DFT results

Task: estimate the r²SCAN+rVV10 shifted to the HSE06 gap result for CuLiI2 (space group I-42d).
Answer: refractive index at 589 nm (across c) 2.08 and refractive index at 589 nm (along c) 2.09

Q: What does r²SCAN give for Mg6NiAu5 (space group Cmmm)?
A: The elastic constant (C44) is 59.9 GPa, the elastic constant (C55) is 60.8 GPa and the elastic constant (C66) is 12.6 GPa.

Task: estimate the r²SCAN result for SnHf3 (space group I4/mmm).
Answer: states at Fermi level with spin-orbit coupling 0.58 per eV per atom

Task: estimate the r²SCAN result for HfK2Ge2O7 (space group C2/c).
Answer: volume 14.3 Å³/atom